DFT results

## NbWGe2Si2 (Cm), (010) surface plane, 6.6 Å thick
DFT-PBEsol results
surface energy: 2.49 J/m²

## TaW2 (P-3m1), (10-10) surface plane, 15.8 Å thick
EAM (force field) results
surface energy: 2.83 J/m²